DFT results

Pb3 S3 Se1 Sn1 (R3m) by HSE => calculated band gap 0.52 eV
B8 Ca1 Mg1 (Pmn2$_{1}$) by SCAN (remark: doubtful: the gap is so narrow that the bands may be crossed or inverted) => calculated band gap 0.11 eV
Cu1 Nb1 Ru1 (I4mm) by r2SCAN+D3(BJ)-ATM => calculated band gap 0.00 eV
Al5 Ta1 Ti4 (P2/m), (110) slab, d$_{slab}$ = 5.2 Å by r2SCAN+SOC => calculated band gap 0.00 eV